Computed values

Crystal; Space group; Case; Functional; Remark; Result
α-cristobalite SiO2(101) surface with 4.9 single silanol groups/nm²; -; "reaction O-SiH2I* + O → O-SiHI* + OH (hydrogen abstraction by a radical; following O-H* + SiH2I2 → O-SiH2I* + HI; the grafted Si is bonded to one O of the surface), slab area 1.63 nm² per cell"; rev-vdW-DF2//r2SCAN+rVV10; "not checked against measurements; a spin crossing wasn't calculated; a structure isn't fully relaxed; no saddle was found"; overall barrier Eb (biggest climb from any state to a downstream state, up to and including desorption) 0.60 eV
gas-phase ion-pair formation e⁻ + PMe2(NiPr2) → PMe(NiPr2)⁺ + CH3⁻ + e⁻; -; -; B2GP-PLYP-D3(BJ)//ωB97X-D3(BJ); not checked against measurements; thermochemical threshold at 0 K 8.79 eV
zircon-type hafnium orthosilicate; -; Si_{Hf}-V_{Hf} pair, charge 0, spin 1, about C1 symmetry, nucleus: Si with 4 O at 1.61 to 1.70 Å, 1.7 Å from the atom with the most spin; PBEsol on HSE06 geometries; the isotropic part lacks core polarization; "²⁹Si isotropic hyperfine coupling constant 13.8 MHz; axial component b of the ²⁹Si hyperfine tensor (A∥ = a + 2b) -0.38 MHz"
breakdown of CH2CHCH already adsorbed on N/Ti-terminated TiN(100) into CH2CH* and CH*; -; -; rev-vdW-DF2; not checked against measurements; reaction energy for separately adsorbed reactants and products 1.14 eV
MgZnO2; Pmc21; Rh on Mg's site, an ordered alloy; G0W0 from r2SCAN + r2SCAN relaxation energies; "less sure for a partly filled d or f shell; an unsure finite-size correction; the host's gap may be too narrow; not converged with the cell's size; not checked against measurements"; (+3/+2) defect level above the top of the valence band 0.67 eV
H-covered (000-1) surface of InN; -; reaction H* + H* → H2(g) (recombinative desorption) at two neighbouring top atoms (N-H and N-H), three-quarters of the surface atoms H-terminated, A = 1.30 nm² per cell; HSE06-D3(BJ)//r2SCAN+rVV10; not checked against measurements; energy change of reaction, final state = separated products 5.06 eV
Mg on Ga's site with added H near the interface of Si3N4 on the polar faces of GaN; -; 0.9 Å into the GaN from interface 1, the Ga face, (0001), of GaN against Si3N4; DFT-r2SCAN; "one site in one model; its depth differs with its charge; not checked against measurements"; "E_bind(H) referenced to H interstitial 4.9 Å deep in GaN, EF at valence-band maximum of GaN, positive for binding 1.44 eV; binding energy (positive if bound) relative to interstitial H 4.9 Å into the GaN, Fermi level at mid-gap of GaN 2.00 eV; Eb (positive = bound) vs. H_i at 4.9 Å depth in GaN, EF = E_CBM of GaN 2.00 eV"
amorphous oxide with a metal composition of In:Ga:Zn = 2:1:3; -; "In atom (bonded to 5 O; 3.53 Å from the defect) at an O vacancy (charge 0; the missing O was bonded to 1 Ga and 2 Zn; nearest metals Ga at 1.4 Å, Zn at 1.5 Å, Zn at 2.1 Å, Zn at 3.1 Å and In at 3.5 Å)"; DFT-r2SCAN; "not checked against measurements; a learned potential made the glass; with the core hole its sign may differ"; "In 1s binding energy shift without final-state effects, relative to the In average in the defect-free film 0.05 eV; In 1s BE shift (initial state only, same atom, defective minus pristine) -0.02 eV"